Simulation summary

RPBE predicts that Cr at the [1-100](11-23) STGB in hcp Ru (tilt axis [1-100], boundary plane (11-23)) (one solute atom per 0.83 nm²) (remark: the same calculation in r2SCAN missed its lab check) has a segregation energy from a substitutional site in bulk Ru (negative if bound) (most stable site) of -0.12 eV.